{"compound": "germanium (Ge)", "space_group": "Fd-3m, #227", "system": "Pb substituting for Ge at an intrinsic stacking fault (ISF) on (111), charge state 0, relative to its bulk site", "method": "PBEsol on rescaled r2SCAN geometries (VASP)", "remark": "not checked against measurements", "segregation energy in a hexagonally stacked layer 0.4 Å from the fault centre [eV]": -0.047, "segregation energy in a hexagonally stacked layer 2.9 Å from the fault centre [eV]": -0.037}
{"compound": "silicon carbide (SiC)", "space_group": "F-43m, #216", "system": "Sc substituting for Si at an intrinsic stacking fault (ISF) on (111), charge state -1, relative to its bulk site on the lower-energy side of the polar fault", "method": "r2SCAN (VASP)", "remark": "not checked against measurements; uncertain by about 0.01 eV from the potential step across the fault", "E_seg (hexagonal stacking, 0.3 Å from the fault midplane toward the cation face) [eV]": -0.153, "site energy at 2.2 Å from the fault center toward the anion face (hexagonal stacking) [eV]": -0.014, "relative energy of the site with local cubic stacking 2.8 Å from the fault midplane on the cation-face side [eV]": -0.040, "relative energy of the site in a cubic-stacked layer 4.7 Å from the fault centre towards the anion-terminated face [eV]": -0.018, "relative energy of the site in a cubic-stacked layer 12.3 Å from the fault centre towards the anion-terminated face [eV]": -0.001}
{"compound": "Al", "space_group": "Fm-3m", "system": "Te on Al's site at the coherent twin boundary on (111), relative to its site in the bulk", "method": "RPBE on rescaled r2SCAN geometries (VASP)", "remark": "not checked against measurements", "segregation energy in a hexagonally stacked layer 0.0 Å from the fault centre [eV]": -0.123, "site energy ΔE in a cubic (ABC) stacking environment, 2.3 Å from the central plane of the planar defect [eV]": -0.058}
{"compound": "gallium phosphide (GaP)", "space_group": "F-43m, #216", "system": "V_P at the coherent (111) twin interface, polar rotation twin boundary, defect charge +1, with respect to the same defect in the bulk on the lower-energy side", "method": "HSE06 on r2SCAN geometries (VASP)", "remark": "not checked against measurements; uncertain by about 0.005 eV from the potential step across the fault", "E_seg (hexagonal stacking, 1.2 Å from the fault midplane toward the cation face) [eV]": -0.017, "relative energy of the site in a cubic-stacked layer 2.0 Å from the fault centre towards the anion-terminated face [eV]": -0.051}
{"compound": "silicon (Si)", "space_group": "Fd-3m, #227", "system": "B_Si at the ESF on the (111) plane, charge state 0, carrier included as in heavily doped material, relative to the bulk site", "method": "PBEsol on rescaled r2SCAN geometries (VASP)", "remark": "not checked against measurements", "site energy ΔE in a cubic (ABC) stacking environment, 1.2 Å from the central plane of the planar defect [eV]": -0.039, "segregation energy in a hexagonally stacked layer 2.0 Å from the fault centre [eV]": -0.011}
{"compound": "gallium arsenide (GaAs)", "space_group": "F-43m, #216", "system": "Al substituting for Ga at an intrinsic stacking fault (ISF) on (111), charge state 0, relative to its bulk site", "method": "PBEsol on rescaled r2SCAN geometries (VASP)", "remark": "not checked against measurements", "E_seg (hexagonal stacking, 0.4 Å from the fault midplane toward the cation face) [eV]": -0.013, "site energy at 2.9 Å from the fault center toward the anion face (hexagonal stacking) [eV]": -0.005}